{"formula": "4H-carborundum", "sg": "P6_3mc", "case": "Br replacing C, 4H, hex. C site, net charge +3, 1E+20 defects/cc, excl. free-carrier scattering, orientation avg.", "xc": "HSE06 (partly with r²SCAN force constants) + T-matrix and Boltzmann transport", "remark": "the same calculation in r2SCAN missed its lab check on dopants that give free carriers; the defect's scattering is probably a little low; from a small supercell, whose images affect the defect strongly", "reduction of the lattice thermal conductivity at 300 K [%]": 63, "added thermal resistivity at 300 K [m K/kW]": 3.7}